Compound	Space group	Case	Method	Remark	Result
monoclinic Pb$_2$SeO$_4$F$_2$	C2/c, monoclinic	-	SevenNet-0 (machine-learned potential)	without LO-TO splitting	highest Γ-point phonon frequency 817 cm⁻¹
half-Heusler TiRhSb	-	(110) facet, d$_{slab}$ = 4.3 Å	HSE06 hybrid DFT	-	calculated bandgap 0.9 eV
Lu2SeS	P4/mmm	-	r2SCAN+D4+SOC	doubtful: it includes the strain energy of another functional's geometry	excess enthalpy over a mechanical mixture of Fm-3m LuS and Fm-3m LuSe 28.80 meV atom⁻¹
La3NTe3	C2/m	P substituting for Te (next to 5 La and 1 Te), 8.33% P	r2SCAN meta-GGA	-	total magnetic moment per cell 1 μB; largest on-site spin moment 0.376 μB
tetragonal MgPt$_5$Pd$_2$	I4/mmm, tetragonal	(100) facet, d$_{slab}$ = 7.8 Å	HSE12	-	calculated bandgap 0.0 eV
rhombohedral Al$_4$PAsSb$_2$	R3m, rhombohedral	-	HSE06 hybrid DFT	-	calculated largest spacing between adjacent energy levels near the Fermi level 1.261 eV; calculated energy gap between occupied and unoccupied states 1.261 eV
kesterite-type Cu2GeS4Zn	-	Cd(Ge), 1-in-4 replacement	DFT (PBEsol)	-	energy of substitution 0.7 eV
monoclinic MgAu$_2$F$_8$	P2$_1$/c, monoclinic	point defect Cl$_\text{F}$ (site 1 of 4), 1 out of 32	HSE06 hybrid DFT	doubtful: it relaxed to a cell whose proportions differ from the given one's by over 8%	energy of substitution 1.7 eV
rhombohedral MgBiO$_3$	R-3, rhombohedral	(11-20) facet, d$_{slab}$ = 8.4 Å	HISS+SOC	-	calculated direct band gap 2.741 eV
orthorhombic MgZn$_2$SSe$_2$	Imm2, orthorhombic	(010) facet, d$_{slab}$ = 10.0 Å	PBEsol+D3(BJ)	-	conduction band minimum below the vacuum level 3.9 eV
rhombohedral In$_3$Al$_3$PAs$_5$	R3, rhombohedral	point defect Sn$_\text{Al}$ (site 3 of 3), 1 out of 6	DFT (PBEsol)	doubtful	total magnetic moment per cell 0.258 μB; largest on-site spin moment 0.039 μB
monoclinic ZrVS$_2$Se$_2$	P2/m, monoclinic	-	r2SCAN+D3(BJ)	-	mean atomic volume 21 A^3/atom
B1 HfN	-	point defect Ni$_\text{Hf}$, 1 out of 16	r2SCAN meta-GGA	-	D(E) averaged from about 0.4 eV below to about 0.4 eV above E$_F$ 0.278 states/eV per atom
monoclinic Cu$_2$ZnGa$_2$Se$_2$S$_3$	Cm, monoclinic	-	r2SCAN meta-GGA	-	ρ$_{calc}$ 4.858 g/cm³; avg. NN distance r$_{NN}$ 2.316 Å; cell parameter a 19.90 Å; lattice constant b 3.824 Å; cell length c 5.475 Å; conventional-cell β 105.9 deg
CdCu2GeSSe3	Cm, monoclinic	-	PET-OMat-S (machine-learned potential)	-	formation energy -0.4 eV per atom
cubic perovskite BaFeO$_3$	-	point defect Ta$_\text{Ba}$, 1 out of 8	r2SCAN meta-GGA	doubtful: it includes the strain energy of another functional's geometry	energy of substitution 0.1 eV